Calculated properties

With HSE06@PBE, we obtain for orthorhombic ZnGeN₂(100) (10.9-Å-thick slab) an electron affinity of 4.06 eV.
With DFT-PBE, we obtain for a (110) slab of MgTiAgTl (thickness ~10 Å, Ga replacing the outermost Tl atoms) (remark: doubtful) a D(E_F) of 0.780 states/eV per atom.
Calculations on a neutral S vacancy (next to 2 Nb and 1 W) in a sheet of NbWReS₆ (27 atoms/cell) with DFT-PBE yield a separation of the outermost nuclei along the surface normal of 3.287 Å, a mean radial displacement of the defect's first coordination shell (positive outward) of -0.020 Å and a largest displacement magnitude among host-lattice atoms of 0.081 Å.
With PBE+D3(BJ), we obtain for neutral Sb on the Ga site (site 1 of 2) in Ga₂Al₃Sb₅ [R3m] (30-atom supercell, referenced to the pure elements) (remark: doubtful: it includes the strain energy of another functional's geometry) an energy of formation of 1.62 eV.
Calculations on an In substitutional in hexagonal close-packed Al (dopant: In, 2.08%) with r²SCAN+rVV10 (remark: doubtful) yield a N(E) within ~0.4 eV of E_F of 0.344 states/eV per atom.
Calculations on InGa₂Al₄PAs₆ [Cm] with DFT (r2SCAN) (remark: doubtful: it includes the strain energy of another functional's geometry) yield a formation energy per atom of -0.54 eV per atom.
With r²SCAN+D3(BJ), we obtain for a two-dimensional crystal of In₂SeS [P3m1] (1L) a computed energy gap of 2.13 eV.
Calculations on rock-salt ZrN [Fm-3m] with DFT (r2SCAN) yield a lattice parameter along the a axis of 4.588 Å. When it is measured, a = 4.6 Å (fcc).
With r²SCAN+rVV10, we obtain for a Pb-for-Sb substitution in K₂Sb₂Al₂O₇ [P3̄m1] (on 1 of 4 sublattice sites) a total spin moment per cell of 1 Bohr magnetons and a largest atomic spin magnetic moment of 0.164 Bohr magnetons.
With DFT-PBE, we obtain for Pd3Ir2PtGe3 [Pm] (remark: doubtful: it includes the strain energy of another functional's geometry) a formation energy per atom of -0.30 eV per atom.
Calculations on a two-dimensional crystal of HfTaSe₂Te₂ [Pm] (layer count 2) with rev-vdW-DF2 yield a N(E) within ~0.2 eV of E_F of 0.500 states/eV per atom.
Calculations on a Ta-for-Ti substitution (next to 4 Ge, 2 Si and 6 Ti) in TiVSiGe [Pmm2] (on 1 of 8 sublattice sites) with DFT (r2SCAN) yield a N(E) within ~0.4 eV of E_F of 0.587 states/eV per atom.
With DFT-PBEsol, we obtain for Na₄Ag₃AuTe₂Se₂ [Fmm2] (remark: doubtful: the cell and its end members may not have kept one structure) a mixing enthalpy with respect to P4mm Na₂Ag₂TeSe and P4mm Na₂Au₂TeSe of -3.130 meV/atom.
With LDA (VWN), we obtain for Zr substituting for Hf (site 1 of 2) in Hf2TiIrSi4 [Pm] (25% Zr) a N(E) within ~0.4 eV of E_F of 0.486 states/eV per atom.
Calculations on an As-for-S substitution (site 3 of 5) in HfTi₄S₅Se₅ [P3m1] (dopant: As, 20%) with DFT-PBEsol yield a N(E) within ~0.4 eV of E_F of 0.338 states/eV per atom.
With DFT-PBEsol, we obtain for the (11-20) surface of Al2CTe [R3m] (7.3 Å film) an IP of 4.72 eV.